Compound, System, Functional, Remark, Stable net charge throughout the forbidden gap of the 4H polytype of SiC [e]
C-on-Si substitutional center near the interface of SiO2 with the polar basal planes of 4H-SiC, "within the 4H-SiC layer, 6.4 Å from its C-polar (000-1) face adjoining SiO2 at interface 2, site bonded to 4 C", DFT-r2SCAN, one site in one model; shallow levels aren't counted, 0.00